Relaxed structures from a DFT study of an O vacancy near the interface of Al2O3 on In-terminated InP(001)

They can include metastable forms and reference structures, such as a clean host or a free molecule. Learned potentials proposed many of the starting structures, and made any amorphous part.

A periodic cell (Al58H2In56O97P48), relaxed in r2SCAN:
261
Lattice="11.8136 0 0 0 11.8136 0 0.3338 0.4991 31.6408" pbc="T T T"
In 6.463 5.725 0.006
In 0.516 0.137 0.08
In 8.992 3.055 0.144
O 7.902 10.859 0.114
In 2.768 3.316 0.226
In 11.505 6.306 0.167
In 6.071 0.046 0.428
In 8.933 9.24 0.916
In 2.948 9.088 1.012
P 4.526 4.769 1.544
P 7.417 1.788 1.699
P 10.291 4.654 1.692
P 1.552 1.726 1.823
P 1.36 7.413 1.844
P 7.319 7.499 1.766
P 10.654 10.792 1.863
P 4.558 10.649 2.042
In 5.902 3.29 3.139
In 8.972 0.322 3.201
In 11.828 3.21 3.185
In 3.072 6.08 3.219
In 8.853 6.103 3.25
In 0.056 9.119 3.313
In 2.981 0.343 3.388
In 5.985 9 3.372
P 4.55 1.794 4.739
P 10.375 1.788 4.747
P 1.553 4.631 4.685
P 7.387 4.653 4.736
P 10.367 7.593 4.709
P 7.513 10.584 4.681
P 4.428 7.594 4.782
P 1.559 10.571 4.791
In 6.01 0.241 6.166
In 11.849 0.262 6.193
In 3.014 3.199 6.216
In 8.889 3.219 6.227
In 0.083 6.138 6.159
In 5.953 6.138 6.23
In 8.936 9.101 6.2
In 3.011 9.111 6.272
P 1.535 1.717 7.678
P 7.444 1.712 7.695
P 4.478 4.668 7.702
P 10.407 4.691 7.665
P 1.516 7.615 7.69
P 7.441 7.639 7.674
P 4.521 10.603 7.678
P 10.396 10.582 7.679
In 11.869 3.2 9.147
In 8.94 6.173 9.142
In 3.018 0.246 9.155
In 8.928 0.241 9.166
In 5.966 3.194 9.166
In 3.003 6.147 9.159
In 5.97 9.112 9.162
In 11.856 9.1 9.162
P 4.482 1.728 10.64
P 10.41 1.721 10.635
P 1.512 4.693 10.631
P 7.468 4.687 10.609
P 4.499 7.606 10.621
P 1.518 10.588 10.622
P 7.448 10.579 10.636
P 10.402 7.622 10.658
In 11.868 0.241 12.138
In 5.994 0.272 12.102
In 2.992 3.221 12.085
In 8.948 3.228 12.094
In 6.008 6.156 12.107
In 2.97 9.059 12.051
In 8.908 9.095 12.118
In 11.871 6.143 12.158
P 4.47 10.54 13.456
P 1.503 1.792 13.584
P 7.475 1.774 13.563
P 4.52 4.656 13.551
P 10.396 4.665 13.646
P 7.481 7.596 13.623
P 1.52 7.651 13.624
P 10.355 10.58 13.593
In 3.032 0.237 14.882
In 3.062 6.144 14.994
In 5.992 9.178 14.964
In 8.917 0.294 15.068
In 5.962 3.185 15.071
In 11.713 9.021 15.111
In 11.802 3.168 15.173
In 8.984 6.159 15.182
P 1.394 10.748 16.34
P 4.699 1.4 16.416
P 1.709 4.59 16.501
P 4.595 7.611 16.457
P 7.302 10.744 16.472
P 7.452 4.585 16.622
P 10.399 1.635 16.683
P 10.543 7.452 16.747
In 8.845 9.083 17.533
In 2.95 9.166 17.456
In 3.084 2.78 17.641
In 6.326 6.421 17.939
In 0.332 0.389 18.193
In 8.824 2.982 18.178
O 1.495 7.929 18.347
In 6.058 12.098 18.458
In 1.222 5.931 18.555
O 7.299 8.085 18.596
O 1.496 2.005 18.805
O 7.756 1.378 19.15
O 4.382 3.321 19.166
O 2.596 10.142 19.325
H 9.535 4.018 19.357
O 8.583 10.22 19.364
O 4.292 0.661 19.748
O 3.14 5.922 19.747
Al 1.258 8.908 19.784
O 5.585 10.217 19.788
O 5.894 5.887 19.944
Al 7.101 9.269 19.906
O 0.651 4.538 19.993
Al 4.481 4.821 20.019
O 11.367 9.312 19.991
O 11.505 11.76 20.112
Al 1.088 2.858 20.285
Al 10.059 10.631 20.322
Al 3.922 10.822 20.314
Al 4.357 2.205 20.741
O 11.862 6.999 20.756
Al 7.92 1.401 20.958
O 11.36 2.433 21.027
O 6.212 2.174 21.123
O 2.303 8.328 21.119
O 9.483 0.436 21.343
O 2.573 2.897 21.25
Al 2.872 6.696 21.323
O 7.089 8.224 21.389
Al 0.41 5.484 21.464
Al 6.102 6.715 21.54
Al 10.946 8.339 21.535
O 4.708 4.005 21.591
O 9.531 9.552 21.633
O 8.482 3.044 21.714
Al 11.326 0.764 21.798
O 3.154 10.656 21.997
Al 10.207 3.243 22.145
Al 6.665 3.662 22.13
O 7.251 11.94 22.139
O 4.435 6.834 22.16
O 4.235 1.171 22.35
O 10.84 4.882 22.403
O 6.855 5.439 22.538
O 1.194 0.9 22.556
Al 3.063 4.026 22.611
O 9.815 7.386 22.636
Al 2.145 9.261 22.632
Al 8.417 8.565 22.681
O 0.323 9.097 22.686
Al 5.907 1.054 22.822
Al 8.903 11.505 23.015
Al 2.812 12.134 23.007
O 10.8 11.475 23.237
O 10.925 2.321 23.479
O 6.439 2.667 23.581
O 1.551 3.754 23.722
Al 10.176 6.019 23.654
O 2.843 8.089 23.801
O 4.108 4.696 23.911
O 8.486 9.978 23.87
Al 0.968 2.048 23.954
Al 3.772 6.531 24.01
O 7.565 7.698 24.027
Al 11.748 10.242 23.998
O 8.76 1.11 24.157
Al 7.147 6.015 24.25
O 1.77 10.345 24.258
O 2.742 1.253 24.543
O 8.862 5.189 24.451
O 6.087 0.423 24.59
O 11.66 6.355 24.595
Al 7.261 1.732 24.811
Al 1.123 5.107 24.875
O 5.283 6.841 24.855
Al 10.228 1.633 25.107
Al 2.364 8.971 25.266
Al 8.13 8.95 25.296
O 12.021 1.419 25.419
Al 5.001 4.487 25.412
O 6.726 4.749 25.425
O 2.563 5.946 25.393
O 10.956 9.564 25.416
O 6.32 9.559 25.587
O 9.405 7.587 25.762
Al 8.456 4.128 25.906
Al 11.319 7.764 25.88
O 10.151 3.317 25.991
Al 3.648 1.367 26.069
Al 5.374 8.157 26.056
Al 6.04 11.232 26.06
O 4.587 2.916 26.157
O 7.764 2.495 26.257
O 1.004 4.257 26.444
O 1.203 8.307 26.39
O 3.695 8.729 26.376
O 9.686 0.463 26.494
O 4.522 11.784 26.746
O 8.548 9.722 26.902
Al 10.226 10.517 26.89
Al 0.718 0.961 27.001
O 4.465 5.292 27.009
Al 11.374 3.577 27.246
Al 2.586 5.062 27.152
O 11.061 6.521 27.199
Al 9.295 6.639 27.244
O 6.53 7.443 27.247
O 12.033 11.16 27.241
O 2.358 1.419 27.317
O 8.606 5.046 27.447
O 6.897 12.078 27.409
Al 8.383 1.285 27.6
Al 2.566 8.064 27.757
Al 4.784 3.616 27.918
O 11.511 1.982 28.051
O 1.895 6.403 28.11
Al 5.527 6.311 28.267
Al 7.628 8.857 28.26
O 3.04 3.77 28.38
O 10.78 9.42 28.42
Al 5.357 12.131 28.541
O 4.861 2.044 28.645
Al 12.054 6.123 28.563
O 4.125 7.518 28.55
O 6.049 9.679 28.616
O 6.127 4.612 28.656
O 8.816 7.473 28.664
O 8.531 2.672 28.771
O 11.651 4.418 28.823
Al 0.385 10.351 28.775
Al 7.859 4.253 28.918
O 1.973 9.501 28.863
Al 3.042 1.892 28.95
O 9.199 12.121 29.038
O 3.658 11.918 29.341
Al 10.651 1.21 29.427
Al 5.147 8.542 29.57
Al 9.986 8.399 29.682
O 11.447 7.107 29.809
O 8.446 9.54 29.77
O 6.11 7.089 29.924
O 11.784 11.698 29.903
Al 2.995 10.48 29.981
Al 8.035 11.21 30.004
O 6.429 12.009 30.022
O 1.725 2.139 30.155
Al 0.561 3.488 30.18
O 8.118 4.843 30.615
O 10.904 2.478 30.729
O 4.151 9.354 30.72
H 4.291 3 30.877
O 1.279 4.739 31.192
O 10.37 8.456 31.431
O 2.1 10.825 31.445

A periodic cell (Al58H2In56O97P48, charge +2), relaxed in r2SCAN:
261
Lattice="11.8136 0 0 0 11.8136 0 0.3338 0.4991 31.6408" pbc="T T T"
In 6.485 5.712 0.021
In 0.542 0.106 0.084
O 7.925 10.84 0.117
In 9.024 3.041 0.171
In 2.801 3.307 0.244
In 11.528 6.302 0.179
In 6.096 0.04 0.418
In 8.968 9.23 0.928
In 2.972 9.085 1.012
P 4.535 4.778 1.549
P 7.422 1.787 1.702
P 10.306 4.66 1.701
P 1.555 1.726 1.823
P 7.331 7.506 1.763
P 1.37 7.426 1.85
P 10.667 10.805 1.868
P 4.566 10.667 2.033
In 5.91 3.3 3.139
In 8.98 0.336 3.203
In 11.844 3.221 3.187
In 3.077 6.096 3.221
In 8.861 6.117 3.252
In 0.069 9.137 3.318
In 2.991 0.359 3.387
In 5.993 9.023 3.36
P 4.541 1.827 4.743
P 10.368 1.822 4.748
P 1.546 4.663 4.691
P 7.378 4.684 4.738
P 10.36 7.627 4.71
P 7.505 10.615 4.682
P 4.422 7.631 4.775
P 1.554 10.606 4.797
In 6.005 0.282 6.159
In 11.844 0.305 6.185
In 3.008 3.241 6.214
In 8.886 3.26 6.221
In 0.075 6.179 6.155
In 5.943 6.181 6.218
In 8.929 9.14 6.193
In 3.01 9.152 6.265
P 1.513 1.776 7.682
P 7.424 1.77 7.695
P 4.455 4.732 7.704
P 10.383 4.75 7.671
P 1.498 7.673 7.69
P 7.415 7.697 7.674
P 10.374 10.64 7.675
P 4.499 10.665 7.679
In 2.999 0.315 9.145
In 8.908 0.303 9.149
In 5.949 3.266 9.147
In 11.851 3.268 9.137
In 8.91 6.237 9.132
In 5.948 9.18 9.147
In 11.84 9.17 9.141
In 2.98 6.214 9.153
P 4.457 1.815 10.635
P 10.371 1.801 10.632
P 1.476 4.776 10.641
P 7.425 4.77 10.62
P 4.461 7.697 10.625
P 10.362 7.713 10.646
P 1.478 10.676 10.623
P 7.413 10.661 10.637
In 2.932 9.158 12.035
In 11.831 0.339 12.12
In 5.971 0.372 12.081
In 2.977 3.313 12.067
In 8.91 3.306 12.076
In 11.812 6.234 12.129
In 5.963 6.254 12.095
In 8.879 9.188 12.096
P 4.428 10.662 13.446
P 1.465 1.902 13.571
P 7.441 1.869 13.586
P 4.465 4.779 13.565
P 10.338 4.758 13.645
P 7.456 7.696 13.626
P 1.455 7.751 13.603
P 10.283 10.71 13.606
In 2.981 0.35 14.855
In 5.937 9.277 14.909
In 5.949 3.332 15.036
In 2.968 6.249 14.99
In 11.683 9.161 15.04
In 8.903 0.445 15.112
In 11.819 3.323 15.139
In 8.861 6.178 15.161
P 1.319 10.877 16.309
P 4.53 1.694 16.391
P 4.557 7.717 16.373
P 7.235 10.856 16.471
P 1.528 4.84 16.573
P 10.406 1.839 16.726
P 7.343 4.718 16.733
P 10.382 7.616 16.673
In 2.867 9.238 17.304
In 8.622 9.124 17.601
In 2.953 3.096 17.694
In 5.977 6.421 18.093
In 0.315 0.527 18.168
In 6.07 0.676 18.175
In 8.807 3.175 18.2
In 0.31 6.351 18.272
O 1.541 7.978 18.355
O 7.091 8.068 18.605
O 1.535 2.058 18.877
O 7.818 1.507 19.091
O 4.387 3.323 19.224
O 2.575 10.256 19.239
H 9.688 4.353 19.496
O 4.036 6.319 19.47
O 8.389 10.154 19.491
Al 1.328 9.053 19.709
O 4.595 0.412 19.779
O 0.573 4.613 19.833
Al 6.97 9.069 20.034
O 11.44 9.292 20.01
O 11.457 11.727 20.025
Al 4.717 4.803 20.134
O 6.363 5.509 20.12
O 11.03 6.823 20.227
O 5.055 9.227 20.233
Al 1.087 2.986 20.318
Al 10.01 10.578 20.322
Al 3.899 10.676 20.333
Al 10.914 5.157 20.582
Al 3.99 7.668 20.632
Al 4.42 2.114 20.69
Al 7.908 1.291 20.91
O 11.353 2.424 21.039
O 2.365 8.267 20.985
O 6.226 2.055 21.093
O 2.602 2.937 21.236
O 9.479 0.365 21.307
O 7.273 8.031 21.432
Al 10.889 8.225 21.421
Al 6.4 6.493 21.63
O 9.559 9.459 21.616
Al 11.382 0.678 21.707
O 8.468 2.898 21.681
O 4.796 3.877 21.654
O 3.117 10.592 21.978
Al 6.717 3.54 22.132
O 4.684 6.855 22.055
O 7.242 11.81 22.089
Al 10.137 3.056 22.237
O 10.538 4.772 22.237
O 4.199 1.17 22.345
O 1.21 0.882 22.52
O 0.339 8.894 22.594
Al 2.135 9.123 22.572
O 6.985 5.251 22.695
O 9.89 7.306 22.666
Al 8.505 8.472 22.733
Al 5.912 0.942 22.811
Al 3.293 3.595 22.766
Al 8.935 11.417 22.996
Al 2.782 12.042 23.019
O 10.859 11.364 23.114
O 10.959 2.302 23.557
O 6.461 2.535 23.559
Al 10.215 5.898 23.638
O 1.657 3.689 23.683
O 2.9 7.993 23.715
O 4.173 4.666 23.866
Al 3.858 6.489 23.943
O 8.538 9.898 23.872
Al 11.74 10.09 23.909
Al 0.97 1.998 23.959
O 7.612 7.602 24.048
O 8.819 1.027 24.116
O 1.765 10.224 24.163
Al 7.259 5.915 24.356
O 2.769 1.229 24.516
O 8.943 5.108 24.54
O 11.703 6.214 24.551
O 6.13 12.118 24.553
Al 7.303 1.619 24.792
Al 1.194 5.022 24.866
O 5.319 6.725 24.884
Al 10.251 1.567 25.17
Al 2.386 8.86 25.204
O 2.628 5.889 25.33
Al 8.154 8.878 25.319
O 12.055 1.321 25.415
Al 5.025 4.551 25.445
O 10.98 9.479 25.365
O 6.77 4.667 25.502
O 6.341 9.474 25.57
O 9.435 7.521 25.782
Al 11.338 7.672 25.863
O 10.198 3.238 26.04
Al 8.506 4.034 25.978
Al 3.67 1.354 26.077
O 4.569 2.934 26.124
Al 5.399 8.08 26.077
Al 6.047 11.147 26.056
O 7.824 2.389 26.221
O 1.225 8.221 26.331
O 3.712 8.661 26.321
O 1.07 4.179 26.426
O 9.704 12.194 26.491
O 4.532 11.745 26.7
O 8.574 9.666 26.896
Al 10.264 10.44 26.878
Al 0.745 0.887 27.011
O 4.475 5.281 27.044
Al 2.615 5.005 27.174
O 11.1 6.441 27.19
O 6.567 7.377 27.248
O 12.061 11.082 27.226
O 2.376 1.382 27.309
Al 11.44 3.52 27.265
Al 9.332 6.572 27.271
O 6.909 12.01 27.386
O 8.645 4.982 27.492
Al 8.395 1.21 27.613
Al 2.591 8.026 27.739
Al 4.807 3.581 27.922
O 11.538 1.915 28.048
O 1.92 6.366 28.09
Al 5.554 6.278 28.301
Al 7.654 8.812 28.266
O 3.068 3.724 28.393
O 10.802 9.361 28.406
O 4.154 7.505 28.529
Al 5.383 12.078 28.535
O 4.882 1.99 28.599
Al 12.086 6.081 28.578
O 6.065 9.638 28.58
O 6.137 4.575 28.673
O 8.842 7.43 28.672
O 8.484 2.611 28.759
O 11.716 4.367 28.821
O 1.996 9.453 28.841
Al 0.402 10.297 28.778
Al 3.065 1.846 28.953
Al 7.863 4.202 28.953
O 9.226 12.08 29.04
O 3.682 11.872 29.319
Al 10.683 1.161 29.439
Al 5.167 8.522 29.567
Al 10.006 8.363 29.689
O 11.457 7.062 29.812
O 8.461 9.505 29.765
O 6.127 7.068 29.928
O 11.808 11.646 29.898
Al 3.011 10.44 29.969
Al 8.062 11.176 30.014
O 6.453 11.966 30.011
O 1.744 2.089 30.152
Al 0.595 3.449 30.203
O 8.131 4.81 30.634
O 10.921 2.449 30.724
O 4.172 9.328 30.716
H 4.301 2.966 30.882
O 1.309 4.714 31.195
O 10.409 8.457 31.427
O 2.115 10.795 31.427

A periodic cell (Al58H2In56O97P48, charge +2), relaxed in r2SCAN:
261
Lattice="11.8136 0 0 0 11.8136 0 0.3338 0.4991 31.6408" pbc="T T T"
In 0.5 0.083 0.027
O 7.945 10.85 0.093
In 9.036 3.059 0.21
In 2.783 3.273 0.249
In 11.561 6.279 0.176
In 6.111 0.032 0.411
In 2.945 9.045 0.923
In 8.951 9.21 0.912
P 4.526 4.731 1.557
P 7.428 1.773 1.705
P 10.327 4.66 1.714
P 7.307 7.465 1.705
P 1.536 1.671 1.797
P 1.384 7.402 1.851
P 10.663 10.775 1.852
P 4.548 10.616 1.962
In 8.988 0.307 3.2
In 0.04 3.183 3.184
In 5.914 3.271 3.152
In 3.09 6.075 3.224
In 8.847 6.107 3.231
In 5.98 8.987 3.318
In 0.072 9.118 3.308
In 2.993 0.313 3.353
P 4.541 1.776 4.726
P 10.378 1.789 4.746
P 1.559 4.629 4.68
P 7.391 4.661 4.734
P 10.364 7.599 4.693
P 7.5 10.574 4.653
P 4.439 7.604 4.772
P 1.567 10.574 4.788
In 6.016 0.242 6.149
In 0.083 6.148 6.141
In 11.86 0.275 6.185
In 3.022 3.204 6.205
In 8.9 3.233 6.219
In 5.959 6.155 6.223
In 8.935 9.113 6.178
In 3.023 9.121 6.263
P 1.534 1.743 7.68
P 7.44 1.73 7.684
P 4.473 4.692 7.697
P 10.406 4.717 7.667
P 1.515 7.633 7.681
P 7.438 7.668 7.672
P 4.521 10.626 7.68
P 10.388 10.604 7.667
In 3.025 0.283 9.144
In 5.967 3.223 9.145
In 11.876 3.238 9.141
In 8.936 6.206 9.13
In 11.861 9.135 9.136
In 8.928 0.269 9.151
In 3.002 6.178 9.152
In 5.977 9.148 9.156
P 4.486 1.77 10.643
P 10.4 1.763 10.63
P 1.511 4.735 10.649
P 7.452 4.729 10.606
P 4.494 7.654 10.625
P 10.394 7.675 10.649
P 1.507 10.637 10.614
P 7.44 10.629 10.653
In 2.978 9.135 12.03
In 5.995 0.335 12.113
In 11.871 0.303 12.118
In 3.009 3.267 12.083
In 8.933 3.269 12.069
In 5.993 6.201 12.096
In 11.852 6.202 12.137
In 8.915 9.15 12.105
P 4.452 10.62 13.482
P 1.507 1.845 13.588
P 7.467 1.856 13.6
P 4.516 4.718 13.582
P 10.374 4.709 13.635
P 7.485 7.645 13.623
P 1.518 7.719 13.598
P 10.329 10.676 13.603
In 3.048 0.343 14.92
In 5.991 9.234 14.927
In 3.001 6.184 14.983
In 11.771 9.156 15.027
In 8.917 0.398 15.099
In 5.963 3.268 15.107
In 11.853 3.277 15.137
In 8.912 6.139 15.147
P 4.601 7.64 16.407
P 1.389 10.834 16.37
P 4.627 1.599 16.495
P 7.262 10.827 16.453
P 1.57 4.787 16.551
P 10.454 7.589 16.616
P 10.433 1.777 16.714
P 7.406 4.705 16.775
In 2.971 9.201 17.355
In 8.754 9.152 17.531
In 3.002 3.032 17.69
In 6.156 6.511 18.075
In 0.346 0.522 18.2
In 8.825 3.078 18.189
In 0.327 6.328 18.213
In 6.045 0.398 18.41
O 1.626 7.906 18.381
O 7.254 8.142 18.648
O 1.501 2.105 18.851
O 7.807 1.466 19.115
O 4.201 3.61 19.289
O 2.696 10.18 19.266
O 8.597 10.303 19.331
H 9.662 4.348 19.479
O 4.253 0.767 19.677
Al 1.336 9.059 19.655
O 0.541 4.644 19.755
O 5.616 10.347 19.828
O 11.444 9.343 19.942
Al 7.113 9.369 19.938
O 5.444 6.184 20.091
O 11.543 11.789 20.11
O 10.991 6.864 20.18
Al 1.084 3.029 20.295
Al 10.08 10.682 20.297
Al 3.945 10.933 20.286
Al 4.263 4.911 20.421
Al 10.894 5.192 20.526
Al 4.353 2.231 20.754
Al 7.911 1.371 20.926
O 11.335 2.518 21.016
O 6.216 2.107 21.08
O 2.127 8.328 21.067
O 9.501 0.469 21.313
O 2.566 2.899 21.295
Al 10.804 8.281 21.337
O 2.856 5.501 21.426
O 7.119 8.294 21.386
O 9.497 9.55 21.547
O 8.434 2.997 21.692
O 4.802 3.868 21.742
Al 6.142 6.831 21.666
Al 11.35 0.797 21.765
Al 3.044 7.153 21.885
O 3.034 10.673 21.926
Al 6.654 3.606 22.146
O 7.278 11.89 22.108
Al 10.117 3.143 22.215
O 10.542 4.849 22.199
O 4.268 1.078 22.294
O 1.18 0.943 22.544
O 6.866 5.421 22.511
O 4.647 7.144 22.513
Al 1.897 9.38 22.522
Al 3.094 4.044 22.631
O 9.793 7.377 22.59
O 11.96 9.012 22.576
Al 8.424 8.58 22.678
Al 5.929 0.985 22.811
Al 2.798 0.366 22.943
Al 8.898 11.506 23.007
O 10.784 11.471 23.185
O 10.951 2.328 23.498
O 6.431 2.598 23.584
Al 10.16 5.979 23.565
O 2.571 7.86 23.564
O 1.576 3.832 23.705
O 8.5 9.96 23.875
Al 11.57 10.133 23.93
Al 0.99 2.085 23.958
O 4.112 4.773 23.959
O 7.543 7.672 23.971
O 8.779 1.131 24.121
O 1.615 10.227 24.14
Al 7.191 5.986 24.266
Al 3.873 6.562 24.292
O 8.881 5.151 24.427
O 2.754 1.24 24.505
O 11.626 6.288 24.537
O 6.128 12.156 24.563
Al 7.266 1.68 24.826
Al 1.122 5.119 24.917
Al 10.252 1.611 25.117
O 5.336 6.859 25.117
Al 2.193 8.849 25.1
Al 8.07 8.893 25.314
O 12.051 1.422 25.411
Al 5.049 4.37 25.412
O 6.757 4.681 25.392
O 10.885 9.489 25.39
O 2.554 5.993 25.461
O 6.297 9.484 25.67
O 9.345 7.509 25.773
Al 8.494 4.08 25.895
Al 11.224 7.688 25.856
O 10.183 3.296 25.97
Al 6.035 11.175 26.048
Al 3.636 1.292 26.065
O 4.613 2.815 26.135
O 3.57 8.771 26.115
O 7.788 2.451 26.264
O 1.115 8.215 26.296
Al 5.306 8.167 26.36
O 9.687 12.228 26.439
O 1.041 4.241 26.456
O 4.517 11.717 26.725
O 8.564 9.671 26.905
Al 10.219 10.472 26.89
Al 0.703 0.932 27.003
O 4.508 5.176 27.009
Al 2.617 5.025 27.207
O 11.053 6.46 27.191
O 12.01 11.122 27.192
O 2.356 1.365 27.311
Al 11.388 3.569 27.252
Al 9.267 6.583 27.279
O 6.738 7.359 27.287
O 6.89 12.043 27.375
O 8.646 4.962 27.452
Al 8.406 1.196 27.57
Al 2.521 8.08 27.586
Al 4.81 3.526 27.915
O 11.5 1.967 28.028
O 1.955 6.421 28.124
O 4.307 7.617 28.074
Al 5.682 6.17 28.175
Al 7.707 8.785 28.277
O 3.068 3.714 28.383
O 10.788 9.379 28.412
Al 5.369 12.076 28.537
O 4.864 1.972 28.649
O 6.227 4.464 28.576
Al 12.088 6.118 28.557
O 6.103 9.585 28.588
O 8.881 7.398 28.735
O 1.961 9.476 28.728
O 8.721 2.571 28.759
O 11.702 4.406 28.82
Al 0.363 10.355 28.754
Al 7.95 4.127 28.919
Al 3.044 1.827 28.955
O 9.199 12.009 28.969
O 3.673 11.845 29.318
Al 10.553 1.262 29.397
Al 5.137 8.44 29.456
Al 10.049 8.356 29.713
O 11.513 7.1 29.813
O 8.47 9.472 29.799
O 11.739 11.721 29.847
O 5.908 6.897 29.878
Al 2.976 10.395 29.893
Al 8.056 11.145 29.998
O 6.449 11.94 30
O 1.73 2.099 30.143
Al 0.578 3.461 30.192
O 8.124 4.756 30.603
O 4.067 9.182 30.582
O 10.903 2.48 30.73
H 4.297 2.974 30.873
O 1.307 4.713 31.193
O 2.057 10.737 31.34
O 10.432 8.437 31.453
In 6.764 6.14 31.615
